DFT results

LDA+U run on NaPuCO5 [No. 194] finished: calculated band-gap energy = 3.50 eV
rVV10 run on CH4P2O [No. 113], P = 3 GPa finished: calculated band-gap energy = 1.40 eV
LDA run on TiRu2RhAl2 [P4mm] finished: calculated band-gap energy = 0.00 eV
HSE06 run on KNCO [R3m] finished: calculated band-gap energy = 5.76 eV
rev-vdW-DF2 run on HfW2S8 [No. 164] finished: calculated band-gap energy = 0.83 eV
PBEsol run on Sn2Sb2Te3S2 [No. 8], -1.5% isotropic strain within the (100) plane finished: calculated band-gap energy = 0.00 eV
PBEsol+SOC run on ErFeC2 [No. 38] finished: calculated band-gap energy = 0.00 eV
HISS run on Y4AsSb2Se [No. 74], Imma ordered phase, 46% dissimilar pairs finished: calculated band-gap energy = 0.00 eV
HSE06 run on Ge6TeSe3S2 [No. 1] finished: calculated band-gap energy = 0.41 eV
HSEsol run on Ac2O3 [P-3m1] finished: calculated band-gap energy = 4.82 eV
optPBE-vdW run on CdHg2ZnTe4 [No. 160] finished: calculated band-gap energy = 0.00 eV
r2SCAN run on zinc orthosilicate-V, -1.5% isotropic strain within the (001) plane finished: calculated band-gap energy = 2.97 eV [experimental value: unstrained Zn2SiO4 (willemite, R-3): band gap = 5.4 eV]